Formula & Space group & System & Functional & Defect formation enthalpy ΔH$_{f}$ [eV] \\
\hline
Ga$_{5}$AlN$_{5}$As & Cm & neutral arsenic-on-gallium antisite (AsGa) (site 5 of 5), relative to the pure elements, supercell of 36 atoms & GGA-PBEsol & 2.53 \\